Simulation summary

Calculations on the yttrium–technetium neutral-atom pair in isolation (lowest-lying state found, classical elastic scattering, repulsive part of the interaction, vs. relative kinetic energy) with scalar-relativistic MP2 (remark: not checked against measurements; less sure, as one determinant describes the pair poorly; far from CCSD(T), as second order isn't enough) yield a momentum-transfer cross section at 100 eV of 4.47 Å², a momentum-transfer cross section at 300 eV of 3.00 Å², a momentum-transfer cross section at 1000 eV of 1.71 Å² and a momentum-transfer cross section at 3000 eV of 0.891 Å².
Calculations on NiCl2 adsorbed on Ni/Si-terminated NiSi(111) with RPBE//rev-vdW-DF2 (remark: the same calculation in rev-vdW-DF2 missed its lab check) yield a ΔE$_{ads}$ (negative for stable adsorption) of -2.95 eV and a formation energy (reference species: Ni(s), HCl(g), H$_{2}$(g)) of -1.99 eV.